| crystal | space group | case | method | remark | result |
|---|---|---|---|---|---|
| ordered PbZr0.5Ti0.5O3 | No. 160 | point defect Ag_{Zr} | DD-RSH-CAM | - | distance from the Ag atom to its nearest neighbour, O (charge +4) 2.02 Å; displacement of the Ag atom from the lattice site (charge +4) 0.24 Å; distance from the Ag atom to its nearest neighbour, O (charge +3) 1.96 Å; displacement of the Ag atom from the lattice site (charge +3) 0.35 Å; distance from the Ag atom to its nearest neighbour, O (charge +2) 1.95 Å; displacement of the Ag atom from the lattice site (charge +2) 0.24 Å |
| rhombohedral perovskite lanthanum aluminate | - | point defect Ag_{i} | HSE06 | - | distance from the Ag atom to its nearest neighbour, O (charge +3) 1.94 Å; distance from the Ag atom to its nearest neighbour, O (charge +2) 2.04 Å; distance from the Ag atom to its nearest neighbour, O (charge +1) 2.14 Å |
| wurtzite BeO | P63mc | interstitial Ag | DD-RSH-CAM | the guest may have taken a host atom's site | distance from the Ag atom to its nearest neighbour, O (charge 0) 2.02 Å; distance from the Ag atom to its nearest neighbour, O (charge -1) 2.02 Å |
| trigonal yttrium oxyfluoride | - | point defect Ag_{Y} | HSE06 | - | distance from the Ag atom to its nearest neighbour, O (charge +2) 1.94 Å; displacement of the Ag atom from the lattice site (charge +2) 0.91 Å; distance from the Ag atom to its nearest neighbour, O (charge 0) 1.94 Å; displacement of the Ag atom from the lattice site (charge 0) 0.87 Å; distance from the Ag atom to its nearest neighbour, O (charge -1) 2.10 Å; displacement of the Ag atom from the lattice site (charge -1) 0.22 Å |